crystal; system; theory; shortest Mo-H distance [Å]
gaseous MoH4⁺; quartet, rearranged, cation of: molybdenum tetrahydride; ωB97X-D3(BJ); 1.654